1. Ge6Sn2Se7Te [Pm], +3% biaxial strain in the (001) plane: DFT-PBEsol computed band gap 0.00 eV
2. NbWSi4 [Amm2], +0.75% biaxial strain in the (010) plane: DFT-PBEsol computed band gap 0.00 eV
3. BrCl2Rb3 [P-3m1], on the lattice of Cs3Cl2Br: GW (G₀W₀@PBE) computed band gap 6.53 eV
4. O2Si [P3121], +2.4% biaxial strain in the (0001) plane: DFT (r2SCAN) computed band gap 6.44 eV; vs observed: unstrained O2Si (quartz, P3121): band gap 9.0 eV (approximate)
5. CoFeMnNi5 [Pmm2], +3.6% biaxial strain in the (001) plane: DFT-PBE computed band gap 0.00 eV
6. LaLuO3 [C2/m], +2% uniaxial strain along [100], other dimensions held: vdW-DF2 computed band gap 3.82 eV; vs observed: unstrained LaLuO3 (perovskite, Pnma): optical gap 5.6 eV
7. GeIn2O7Si [Cm]: DFT-PBEsol computed band gap 2.47 eV
8. S3SeZn4 [P3m1], +0.5% biaxial strain in the (11-20) plane: HSE06@PBE computed band gap 2.67 eV